First-principles data

## B3F12Np in P63/m
DFT-r2SCAN results
theoretical Eg (direct): 2.19 eV
theoretical SOC-corrected band gap: 1.96 eV